Calculated properties

Task: estimate the r2SCAN+rVV10 result for an unsupported 12-cation-layer (011) slab cleaved from ferroelectric o-Hf₀.₅Zr₀.₅O₂ (Pca21) (bulk Ps along c, interleaved Hf and Zr atomic layers, nothing adsorbed, faces named from the direction of Ps as cut) (remark: not checked against measurements; the film left that phase as it relaxed, and what it became depends on the search).
Answer: slab energy in excess of the bulk crystal divided by the total area of both surfaces 1.811 J/m², ΔE_tot w.r.t. the bulk P21/c phase 391.8 meV per cation and E_vac at the face with positive polarisation charge referenced to E_vac at the face with negative polarisation charge 0.00 eV